A film, in (100) orientation, of ScGeO (roughly 7 angstroms thick, using the ordered phase's crystallographic axes, outermost scandium atoms replaced by lanthanum) was studied in HISS (remark: doubtful), where its density of states N(E) averaged over approximately E_F ± 0.2 eV equals 0.233 states/eV per atom.

the Pd6CuAl2(100) surface [Fmmm] (film thickness 4.0 Å) was studied in r2SCAN (remark: doubtful), where its density of states N(E) averaged over approximately E_F ± 0.2 eV equals 0.494 states/eV per atom.

Within MS-PBEl, the YScAs(100) surface [P4/nmm] (film thickness 10.2 Å) is found to have a density of states N(E) averaged over approximately E_F ± 0.2 eV of 0.996 states/eV per atom.

the RhCu(100) surface [I41/amd] (film thickness 11.1 Å) was studied in HSE12, where its density of states N(E) averaged over approximately E_F ± 0.2 eV equals 0.515 states/eV per atom.

the Ag3GaAl2(010) surface [Pmmn] (film thickness 8.7 Å) was studied in HSE06, where its density of states N(E) averaged over approximately E_F ± 0.2 eV equals 0.235 states/eV per atom.

Within PBEsol, a film, in (110) orientation, of GdAl (roughly 8 Å in thickness, outermost Al sites occupied by Mg) is found to have a density of states N(E) averaged over approximately E_F ± 0.2 eV of 1.207 states/eV per atom, a spin polarization near the Fermi level of 0.66 % and a maximum site-projected spin moment of 6.971 μB.

Within PBEsol, Ag3ZnAl6 [P-3m1] is found to have a density of states N(E) averaged over approximately E_F ± 0.2 eV of 0.311 states/eV per atom.

Within r²SCAN+rVV10, the (101) surface of Ti5Ru4Zn [P4/mmm] (9.0 Å film) is found to have a density of states N(E) averaged over approximately E_F ± 0.2 eV of 0.537 states/eV per atom.